amorphous SiO2 bearing 4.1 silicon-bound CH3 groups per square nanometer, N atom (in a molecule with no bond to the surface; bonded to 2 C and Zr; one of 4 alike) of intact adsorbed Zr(NEtMe)4, at a coverage of 0.69/nm²
functional: r²SCAN ΔSCF on r²SCAN+rVV10 geometries
remark: not checked against measurements; one small patch, and a learned potential made the glass
N 1s core-level shift (CLS) referenced to N bonded to 2 C and Zr in a free Zr(NMeEt)4 molecule: -0.86 eV
initial-state part of the N 1s shift (relative to N bonded to 2 C and Zr in gaseous Zr(NEtMe)4): -0.18 eV
final-state (screening) part of the N 1s shift (relative to N bonded to 2 C and Zr in gaseous Zr(NEtMe)4): -0.68 eV